Calculated properties

Sb2AlAs3 (#156) | PBE | crystal density 4.276 g cm⁻³ | mean nearest-neighbor separation 2.601 Å | unit cell dimension a 3.984 Å | lattice parameter c 13.99 Å | mean distance d_avg of the 4 nearest atoms from the Sb site 3.013 Å